Computed values

Formula & Space group & Case & Method & Result \\
\hline
GeSi$_{11}$ & No. 5 & +2.25% shear strain between [100] and [010] & PBEsol & m$_{e}$* 0.34 mₑ \\
MgZnO$_{2}$ (magnesium zinc oxide) & No. 156 & - & MACE-MPA-0 (machine-learned potential) & volume 12.3 Å³/atom \\